Calculated properties

C7H8S (space group P21) by SCC-DFTB+LJ (tight binding) -> calculated smallest direct gap 4.374 eV